Calculated properties

At the r2SCAN+rVV10 level, an unsupported (101) nanosheet comprising 8 cationic layers of orthorhombic Pca21-HfO$_2$ (polar axis along c, under +3% biaxial strain, clean surfaces) (remark: this method missed its lab check; it may have no barrier to the lower form; only metastable) shows an interlayer relaxation between cation layers 1 and 2 relative to the bulk (numbered from the positive polar surface) of -30.4 %, an interlayer relaxation between cation layers 2 and 3 relative to the bulk (numbered from the positive polar surface) of 16.8 %, an interlayer relaxation between cation layers 3 and 4 relative to the bulk (numbered from the positive polar surface) of -8.2 %, an interlayer relaxation between cation layers 4 and 5 relative to the bulk (numbered from the positive polar surface) of 1.4 %, an interlayer relaxation between cation layers 5 and 6 relative to the bulk (numbered from the positive polar surface) of 1.2 % and an interlayer relaxation between cation layers 6 and 7 relative to the bulk (numbered from the positive polar surface) of -1.7 %.